DFT results

rock-salt SnP (Fm-3m) (r2SCAN structure) was studied in r²SCAN + Boltzmann transport with a constant mean free path (remark: not checked against measurements), where its transverse orbital magnetoresistance ratio averaged over three axes for field times mean free path of 100 T nm equals 0.18 %, its transverse orbital magnetoresistance ratio averaged over three axes for field times mean free path of 1000 T nm equals 7.8 %, its three-axis-averaged longitudinal orbital magnetoresistance at Bλ = 100 T·nm equals 0.047 % and its three-axis-averaged longitudinal orbital magnetoresistance at Bλ = 1000 T·nm equals 2.9 %.
3R-Ta2CS2 (R-3m) (r2SCAN structure) was studied in HSE06 + Boltzmann transport with a constant mean free path (remark: not checked against measurements; without dispersion, so weakly bound layers or chains may lie too far apart), where its transverse orbital magnetoresistance ratio averaged over three axes for field times mean free path of 100 T nm equals 1.5 %, its transverse orbital magnetoresistance ratio averaged over three axes for field times mean free path of 1000 T nm equals 52 %, its three-axis-averaged longitudinal orbital magnetoresistance at Bλ = 100 T·nm equals 0.97 % and its three-axis-averaged longitudinal orbital magnetoresistance at Bλ = 1000 T·nm equals 27 %.
LaNiIn (P-62m) (r2SCAN structure) was studied in r²SCAN + spin-orbit coupling + Boltzmann transport with a constant mean free path (remark: not checked against measurements), where its transverse orbital magnetoresistance ratio averaged over three axes for field times mean free path of 100 T nm equals 2.3 %, its transverse orbital magnetoresistance ratio averaged over three axes for field times mean free path of 1000 T nm equals 64 %, its three-axis-averaged longitudinal orbital magnetoresistance at Bλ = 100 T·nm equals 1.2 % and its three-axis-averaged longitudinal orbital magnetoresistance at Bλ = 1000 T·nm equals 25 %.
Within r²SCAN + spin-orbit coupling + Boltzmann transport with a constant mean free path, Pd5Pb3 (C2/c) (r2SCAN structure, axes c < b < a) (remark: not checked against measurements) is found to have a transverse orbital magnetoresistance ratio averaged over three axes for field times mean free path of 100 T nm of 5.0 %, a transverse orbital magnetoresistance ratio averaged over three axes for field times mean free path of 1000 T nm of 130 %, a three-axis-averaged longitudinal orbital magnetoresistance at Bλ = 100 T·nm of 2.6 % and a three-axis-averaged longitudinal orbital magnetoresistance at Bλ = 1000 T·nm of 42 %.